formula; symmetry; system; method; remark; result
Li2IrI6; P-31m, no. 162; -; LAK; doubtful: it includes the strain energy of another functional's geometry; formation energy per atom -0.8 eV atom⁻¹
YPdAs; P31m; -; HSE06 hybrid DFT; -; theoretical electronic gap between occupied and empty levels 0.059 eV
ordered Ta0.5Nb0.5N; P-6m2, no. 187; -; MACE-MPA-0 (machine-learned potential); -; "C44 124.2 GPa; isotropic Poisson ratio (VRH) 0.311; speed of sound (longitudinal, polycrystalline) 7.444 km/s; speed of sound (shear waves, polycrystal) 3.898 km/s; ΘD (elastic) 585.2 K"
Ti2TaMo2; R-3m, no. 166; -; r2SCAN meta-GGA; -; "lattice constant a 4.507 Å; c-axis length 13.99 Å"
BaHg2Ga3; P6/mmm, no. 191; -; HSE12s; -; mean atomic volume 25 Å³ per atom
YbCu2Si2; -; film with its surfaces parallel to the (100) planes, around 8 Å in thickness; r2SCAN meta-GGA; -; DOS near EF (about ±0.2 eV) 0.335 states/eV per atom
TaIrCo; P6_3/mmc, no. 194; substitutional Nb impurity at the Ta site, x_Nb = 25%; r2SCAN meta-GGA; -; "lattice constant a 4.232 Å; c-axis length 5.336 Å; mean dopant–neighbour distance over the 11 closest atoms 2.671 Å; volume change per atom 0.075 %"
Ag3Te2; P-421m; (001) surface, 20.5 Å film; DFT (PBEsol); -; DOS near EF (about ±0.2 eV) 0.662 states/eV per atom
Sc2Ge2Se5; Cm; -; DFT (PBEsol); -; minimum optical phonon frequency ω_min at the Γ point (imaginary modes negative) 55.59 cm-1
Zr4InC2Se; P-6m2; neutral In vacancy, 32-atom cell, from the pure elements; TM; doubtful: it includes the strain energy of another functional's geometry; formation energy 3.1 eV
C15 YbPt2; -; neutral vacant Pt site, ytterbium-rich, 24 atoms/cell; revTPSS; doubtful: it includes the strain energy of another functional's geometry; formation energy 1.2 eV
Bi3TeS2; P-3m1, no. 164; neutral vacant S site (6-fold site), periodic cell with 48 atoms; r2SCAN+D3(BJ); -; "mean outward displacement of first-shell atoms from the defect site -0.096 Å; largest displacement of a host atom 0.250 Å"